Simulation summary

Task: estimate the r2SCAN meta-GGA result for the (001) surface of PtCu [I41/amd] (15.2 Å film).
Answer: E_surf 1.98 J/m^2

Task: estimate the r²SCAN+rVV10 result for the (100) surface of InGaAl2P4 [I-42m] (11.1 Å film).
Answer: electron affinity χ 4.16 eV

Q: What does r2SCAN meta-GGA give for the (112̄0) surface of rhombohedral F6 Ru1 Tl1 [No. 166] (11.6 Å film)?
A: The electron affinity χ is 6.87 eV.

Task: estimate the r²SCAN+SOC result for the (101̄0) surface of trigonal C1 N2 Nb6 [No. 162] (18.4 Å film).
Answer: electron work function 3.58 eV

Task: estimate the DFT-LDA result for CaAu5Ge2 [Immm].
Answer: D(E) averaged from about 0.4 eV below to about 0.4 eV above EF 0.337 states/eV per atom

Q: What does BEEF-vdW give for a neutral Al self-interstitial (Alᵢ) in tetragonal Al1 Ca2 Ge3 Zn4 [No. 115] (40-atom cell, from the pure elements) (remark: doubtful: it includes the strain energy of another functional's geometry)?
A: The ΔEf is 3.10 eV.

Q: What does GAM give for cubic rhenium trioxide [No. 221]?
A: The D(E) averaged from about 0.4 eV below to about 0.4 eV above EF is 0.250 states/eV per atom.

Task: estimate the HSE06 hybrid DFT result for cubic In1 Mg3 O1 [No. 221].
Answer: D(E) averaged from about 0.4 eV below to about 0.4 eV above EF 0.229 states/eV per atom

Task: estimate the DFT-LDA result for triclinic C₁₆N₈H₄₈BrCl₃ [No. 1] (remark: doubtful).
Answer: hole effective mass (harmonic mean over directions) 4.462 m_0

Task: estimate the r2SCAN meta-GGA result for monoclinic Al1 K1 Te2 [No. 15].
Answer: G_VRH 6.98 GPa, VRH Young's modulus 17.92 GPa, ν (Hill average) 0.284, polycrystalline longitudinal elastic wave velocity vl 2.543 km/s, transverse sound velocity vt of the polycrystalline aggregate 1.396 km/s and θD^el 138.8 K

Task: estimate the r²SCAN+D3(BJ) result for Pd at the Ag position (PdAg) (site 2 of 2) in tetragonal Ag2 Cu1 P1 Te4 [No. 82] (1 in 8).
Answer: substitution energy E_sub 0.04 eV

Q: What does HSE06 hybrid DFT give for a neutral Ag interstitial in Ca2AgTeO6 [P1] (30-atom cell, from the pure elements) (remark: doubtful: it includes the strain energy of another functional's geometry)?
A: The ΔEf is 0.38 eV.

Q: What does HSE06 hybrid DFT give for Hf4AuGeN2 [P-6m2]?
A: The D(E) averaged from about 0.4 eV below to about 0.4 eV above EF is 0.313 states/eV per atom.

Task: estimate the DFT (PBEsol) result for monoclinic Ge8 Pb2 S3 Se1 Te6 [No. 8].
Answer: formation energy per atom -0.20 eV/atom

Q: What does rMS-RPBEl give for MnCu3O4 [Fmmm] (remark: doubtful: it includes the strain energy of another functional's geometry)?
A: The formation energy per atom is -0.71 eV/atom.

Task: estimate the EV93 result for Sr at the Ti position (SrTi) in rutile titanium dioxide [No. 136] (1 in 16) (remark: doubtful).
Answer: net μ_spin per cell 0.002 Bohr magnetons